Computed values

Formula	Space group	Case	Method	Remark	Result
HoIn2O4Cl	P4/mmm	on the lattice of HoBi2O4Cl	DFT-PBEsol	-	avg. NN distance rNN 2.308 Å; ⟨dNN⟩ (In site, 4-fold coordination) 2.102 Å
NiSn	C2/m	-	MACE-MPA-0 (machine-learned potential)	-	bulk modulus B 113 GPa
Li2CdSiSe4	Pmn21	-	GW (G0W0 from HSE06)	-	strong-absorption edge at α = 10 × 10⁴ cm⁻¹ 4.592 eV; R at 589 nm 14.56 %; refractive index at 589 nm 2.234; imaginary part of the refractive index at 589 nm 0.000; refractive index at 193 nm 2.719; imaginary part of the refractive index at 193 nm 1.224
BaInP	P6₃/mmc	on the lattice of BaAgP	optPBE-vdW	-	computed electronic band gap 0.00 eV
MnAu₄Mg₃	I4/mmm	+1.5% biaxial strain in the (001) plane	DFT-r2SCAN	-	total magnetic moment per atom 0.54 μ_B/atom
MnGe2O5	P-1	on the lattice of HgGe2O5	DFT-PBEsol	-	total magnetic moment per atom 0.62 μ_B/atom
Eu₂STe	P4/mmm	-	DFT-r2SCAN	doubtful: the average over energy may be far from the value at the Fermi level itself, and can even change the other way	D(E) averaged from about 0.2 eV below to about 0.2 eV above EF 1.699 states/eV per atom
Sc₃ZrIn₂C₂	P3̄m1	-	DFT-PBEsol	-	mean atomic volume 18.0 Å3/atom
ZrNbO4	R-3m	+2% uniaxial strain along [0001]	DFT (LDA)	-	D(E) averaged from about 0.2 eV below to about 0.2 eV above EF 1.028 states/eV per atom
potassium pentaselenide	C2/m	at 4 GPa	DFT (LDA)	-	electron band mass 0.25 m₀
MnNi₅Cu₂	I4/mmm	-	MACE-MPA-0 (machine-learned potential)	-	formation energy from the elements -0.04 eV atom⁻¹
KScBi₂O₆	R3	-	SevenNet-0 (machine-learned potential)	-	formation energy from the elements -1.77 eV atom⁻¹
alpha-yttrium pyrosilicate	-	-	DFT-r2SCAN	without LO-TO splitting	maximum zone-center phonon frequency (no LO-TO splitting) 1041 1/cm
cesium tellurium iodide	Fm3̄m	-	CHGNet 0.3.0 (machine-learned potential)	-	mean atomic volume 48.0 Å3/atom
LiTePSe	R3m	-	PET-MAD-S 1.6 (machine-learned potential)	-	softest optical mode frequency at q = 0 (negative if unstable) -114.6 1/cm
In₃Ga₄P₆As	R3m	+1% biaxial strain in the (0001) plane	DFT-HSE06	-	computed min. direct gap 1.463 eV; strain energy 2.467 meV atom⁻¹; average of the two in-plane principal stresses (tension taken as positive) 1.646 GPa
Pb₄Cd₂Se₃Te₃	Cm	at 1.5 GPa	DFT-HSE06	-	computed electronic band gap 0.76 eV
Pb₂HgS₂Cl₂	C2/m	+2% biaxial strain in the (001) plane	DFT-HSE06	-	computed min. direct gap 3.222 eV; strain energy 3.590 meV atom⁻¹; average of the two in-plane principal stresses (tension taken as positive) 0.905 GPa
Ta₇V	Pmmm	+1.6% biaxial strain in the (100) plane	PET-OMat-S (machine-learned potential)	-	mean atomic volume 17.9 Å3/atom
ZrW₃CrN₅	R3m	-	DFT-r2SCAN	-	mean atomic volume 10.3 Å3/atom
niobium diselenide	Pa3̄	-	rev-vdW-DF2	-	D(E) averaged from about 0.4 eV below to about 0.4 eV above EF 1.155 states/eV per atom; total energy relative to the octahedrally coordinated 1T polytype 410.6 meV atom⁻¹
Ba₂BiH	P4/nmm	-	DFT-PBEsol	-	direction-averaged hole mass mh (harmonic mean) 0.232 m₀; GH 20.47 GPa; VRH Young's modulus 50.35 GPa; elastic stiffness coefficient c11 59.25 GPa; elastic stiffness coefficient c12 17.55 GPa
CsGeBiBr6	P312	-	DFT-PBEsol	-	computed min. direct gap 2.682 eV
Y₃Sc₃Al₂N₈	R3m	-	PET-OMat-S (machine-learned potential)	-	mean atomic volume 11.9 Å3/atom